First-principles data

Crystal	System	Method	Remark	Result
amorphous HfO2 film surface with an areal OH density of 6.7/nm²	tetrakis(dimethylamido)hafnium adsorbed on a full inhibitor layer of HCOOH (bound by HCOOH + OH* → CHO2* + H2O; 6.7 per nm²), less one molecule per cell,, lateral cell area: 1.19 nm²	transition-state theory on ωB97M-V//r2SCAN+rVV10	not checked against measurements; one patch of a glass that a learned potential made; with estimated vibrations	Arrhenius activation energy of molecular desorption (250 °C) 1.25 eV; log10 of the rate constant of molecular desorption in s⁻¹ (150 °C) 8.8; log10 of the rate constant of molecular desorption in s⁻¹ (250 °C) 11.7
TiN(100) (clean surface)	tricarbonyl(1,3-cyclohexadiene)ruthenium adsorbed on a full inhibitor layer of trimethoxy(propyl)silane (bound by Si(nPr)(OMe)3 → SiC5H13O2* + CH3O*; 1.7 per nm²), less one molecule per cell,, lateral cell area: 1.78 nm²	transition-state theory on optB88-vdW//r2SCAN+rVV10	not checked against measurements; with estimated vibrations	Arrhenius activation energy of molecular desorption (250 °C) 1.06 eV; log10 of the rate constant of molecular desorption in s⁻¹ (150 °C) 7.2; log10 of the rate constant of molecular desorption in s⁻¹ (250 °C) 9.6; log10 of the rate constant of molecular desorption in s⁻¹ (350 °C) 11.2
amorphous SiO2 film surface with an areal OH density of 4.1/nm²	tris(cyclopentadienyl)lanthanum adsorbed on a full inhibitor layer of (dimethylamino)trimethylsilane (bound by SiMe3(NMe2) + H* → SiC3H9* + C2H7N; 2.8 per nm²), lateral cell area: 1.45 nm²	transition-state theory on rev-vdW-DF2//r2SCAN+rVV10	not checked against measurements; one patch of a glass that a learned potential made; the slab has a lower form; with estimated vibrations	Arrhenius activation energy of molecular desorption (250 °C) 0.63 eV; log10 of the rate constant of molecular desorption in s⁻¹ (150 °C) 10.0; log10 of the rate constant of molecular desorption in s⁻¹ (250 °C) 11.5; log10 of the rate constant of molecular desorption in s⁻¹ (350 °C) 12.4
bare Ru(0001) slab	bis(1-dimethylamino-2-propoxo)nickel adsorbed, lateral cell area: 1.57 nm²	transition-state theory on rev-vdW-DF2//r2SCAN+rVV10	this method missed its lab check on desorption; the adsorbed molecule has a nearly broken bond	Arrhenius activation energy of molecular desorption (250 °C) 2.78 eV; log10 of the rate constant of molecular desorption in s⁻¹ (150 °C) -14.7; log10 of the rate constant of molecular desorption in s⁻¹ (250 °C) -8.3; log10 of the rate constant of molecular desorption in s⁻¹ (350 °C) -4.0; log10 of the rate constant of molecular desorption in s⁻¹ (450 °C) -1.0
bare W(110) slab	MoCl5 adsorbed on a full inhibitor layer of 1-octanethiol (bound by OctSH → C8H17S* + ½ H2; 6.1 per nm²), lateral cell area: 1.48 nm²	transition-state theory on rev-vdW-DF2//r2SCAN+rVV10	not checked against measurements; the adsorbed precursor is ionized, so this holds only at about one per cell; with estimated vibrations	Arrhenius activation energy of molecular desorption (400 °C) 0.63 eV; log10 of the rate constant of molecular desorption in s⁻¹ (250 °C) 10.7; log10 of the rate constant of molecular desorption in s⁻¹ (400 °C) 12.1; log10 of the rate constant of molecular desorption in s⁻¹ (550 °C) 12.9